According to GGA-PBE, Al₉Co₂Eu [P6/mmm, no. 191] (at 5 gigapascals) (remark: doubtful) has a density of electronic states g(E) within roughly 0.4 eV on either side of the Fermi level of 0.480 states/eV per atom and a spin polarization P close to the Fermi level of 56.66 %. According to r²SCAN, VWNb₂O₈ [Cmm2, no. 35] (-4.5% (001) biaxial strain, out-of-plane dimension fixed) has a density of electronic states g(E) within roughly 0.4 eV on either side of the Fermi level of 0.279 states/eV per atom, a spin polarization P close to the Fermi level of 32.27 %, a maximum atom-resolved spin moment of 1.893 μB and a ⟨σ∥⟩ (tension positive) of -32.77 GPa. According to MS2, B2 ZnNi has a density of electronic states g(E) within roughly 0.4 eV on either side of the Fermi level of 0.489 states/eV per atom. According to rev-vdW-DF2, Ni₂CoMo [Pmmm, no. 47] (at the lattice parameters of MnCoNi₂) has a density of electronic states g(E) within roughly 0.4 eV on either side of the Fermi level of 1.281 states/eV per atom and a maximum atom-resolved spin moment of 0.518 μB. According to GGA-PBE, Al₂NiRu [P4mm, no. 99] (uniaxial strain ∥ [001]: +0.5%) has a density of electronic states g(E) within roughly 0.4 eV on either side of the Fermi level of 0.468 states/eV per atom, a ΔE vs. the undeformed cell of 0.238 meV/atom and a uniaxial tensile stress (negative in compression) of 1.207 GPa. At the RPBE level, Ta5TiC3Si3 [Cm] shows a density of electronic states g(E) within roughly 0.4 eV on either side of the Fermi level of 0.420 states/eV per atom. According to GGA-PBE, NbW2Mo3C6 [P3m1] (+1.5% uniaxial strain along [11-20]) has a density of electronic states g(E) within roughly 0.4 eV on either side of the Fermi level of 0.294 states/eV per atom, a ΔE vs. the undeformed cell of 3.234 meV/atom and a uniaxial tensile stress (negative in compression) of 6.744 GPa. At the PBE+D3(BJ) level, NbW₃S₄Te₄ [Pm, no. 6] shows a density of electronic states g(E) within roughly 0.4 eV on either side of the Fermi level of 0.345 states/eV per atom. At the RPBE level, Sn₂CuAu [R3, no. 146] ((0001) in-plane biaxial strain of +2%) shows a density of electronic states g(E) within roughly 0.4 eV on either side of the Fermi level of 0.412 states/eV per atom, a ΔE vs. the undeformed cell of 6.378 meV/atom and a ⟨σ∥⟩ (tension positive) of 2.032 GPa. According to GGA-PBE, W₂MoS₉ [Cmmm, no. 65] has a density of electronic states g(E) within roughly 0.4 eV on either side of the Fermi level of 0.611 states/eV per atom. At the r²SCAN level, AlNi₈Ta₃ [R3m, no. 160] shows a density of electronic states g(E) within roughly 0.4 eV on either side of the Fermi level of 0.965 states/eV per atom. According to GFN1-xTB (tight binding), Nb₄S₃Se₅ [P3m1, no. 156] ((0001) in-plane biaxial strain of -1.5%) (remark: doubtful: the average over energy may be far from the value at the Fermi level itself, and can even change the other way) has a density of electronic states g(E) within roughly 0.4 eV on either side of the Fermi level of 1.035 states/eV per atom. According to LAK, CuO [R-3m] (on the lattice of NiO) has a density of electronic states g(E) within roughly 0.4 eV on either side of the Fermi level of 0.694 states/eV per atom. At the r2SCAN+rVV10 level, SnSi6C5Ge2 [R3m] shows a density of electronic states g(E) within roughly 0.4 eV on either side of the Fermi level of 0.120 states/eV per atom. At the BLYP level, NbTaTi₂Si₈ [Pm, no. 6] shows a density of electronic states g(E) within roughly 0.4 eV on either side of the Fermi level of 0.403 states/eV per atom. According to DFT-LDA, Zr₂CN [Pnma, no. 62] has a density of electronic states g(E) within roughly 0.4 eV on either side of the Fermi level of 0.344 states/eV per atom. According to GGA-PBEsol, FeLi₂O₃ [C2/m, no. 12] ((001) in-plane biaxial strain of -2%) has a density of electronic states g(E) within roughly 0.4 eV on either side of the Fermi level of 0.413 states/eV per atom, a maximum atom-resolved spin moment of 1.683 μB, a ΔE vs. the undeformed cell of 6.389 meV/atom and a ⟨σ∥⟩ (tension positive) of -6.355 GPa. According to WC, Al₃Zr₂C₄ [P6₃/mmc, no. 194] (applied [0001]–[112̄0] shear of +1.5%) has a density of electronic states g(E) within roughly 0.4 eV on either side of the Fermi level of 0.113 states/eV per atom. According to GGA-PBE, CuYLaO₄ [Aem2, no. 39] ((010) in-plane biaxial strain of +2.4%) has a density of electronic states g(E) within roughly 0.4 eV on either side of the Fermi level of 0.152 states/eV per atom, a ΔE vs. the undeformed cell of 9.746 meV/atom and a ⟨σ∥⟩ (tension positive) of 4.975 GPa. According to GGA-PBEsol, Ti₃WO₈ [Cmmm, no. 65] has a density of electronic states g(E) within roughly 0.4 eV on either side of the Fermi level of 0.488 states/eV per atom. According to SCAN, Ta₅Ti₃C₄ [P3m1, no. 156] ((0001) in-plane biaxial strain of -3%) has a density of electronic states g(E) within roughly 0.4 eV on either side of the Fermi level of 0.578 states/eV per atom. At the DFT-LDA level, In₃B₅N₈ [P3m1, no. 156] shows a density of electronic states g(E) within roughly 0.4 eV on either side of the Fermi level of 0.253 states/eV per atom. According to GGA-PBE, Co₂ReNbP₂ [Pmn2₁, no. 31] (remark: doubtful: the average over energy may be far from the value at the Fermi level itself, and can even change the other way) has a density of electronic states g(E) within roughly 0.4 eV on either side of the Fermi level of 0.704 states/eV per atom. According to LDA (VWN), TaTi5C4Si2 [P-3m1] has a density of electronic states g(E) within roughly 0.4 eV on either side of the Fermi level of 0.306 states/eV per atom.